Calculated properties

hydroxyl-covered monoclinic HfO2(001) with a bridging OH density of 7.6 × 10¹⁴ cm⁻², surface Hf atom (bonded to 6 O; 1.5 Å below the adsorbate-free surface's top heavy atom) beside reacted Zr(NMe2)4 (turned into C8H26N4Zr (with H2 from the slab, on O)), θ = 0.95 nm⁻² by PBEsol ΔSCF on r²SCAN+rVV10 geometries (remark: its lab check passed, but had no case like this; its calibration, in a metal, may not carry over; other products may be lower; less sure for a transition metal in a compound) => core-level Hf 4f7/2 binding energy (from the vacuum level of the adsorbate-free surface, calibrated to one measured line) 20.69 eV